Simulation summary

crystal & space group & theory & formation energy [eV/atom] \\
\hline
NaPbO(BO3) & Pnma & r²SCAN & -1.79 \\